## ScO (space group R-3m)
WC results
remark: doubtful: it includes the strain energy of another functional's geometry
heat of formation: -3.08 eV per atom

## ZrNiGe half-Heusler
PBEsol results
heat of formation: -0.85 eV per atom

## tetragonal Rh3Sn (space group I4/mmm, No. 139)
WC results
remark: doubtful: it includes the strain energy of another functional's geometry
heat of formation: -0.23 eV per atom

## tetragonal CaAg2Zn2 (space group I4/mmm, No. 139)
r2SCAN+D3(BJ) results
remark: doubtful: it includes the strain energy of another functional's geometry
heat of formation: -0.18 eV per atom

## trigonal LiCaGaF6 (space group P312, No. 149)
PBEsol results
heat of formation: -3.19 eV per atom

## hexagonal TiFeAs (space group P-62m, No. 189)
mBEEF results
remark: doubtful: the cell isn't fully relaxed
heat of formation: -0.66 eV per atom

## NaAg2TlSe2 (space group P-3m1)
PBEsol results
heat of formation: -0.38 eV per atom

## CaSn2S5 (space group P-1)
r2SCAN results
heat of formation: -0.92 eV per atom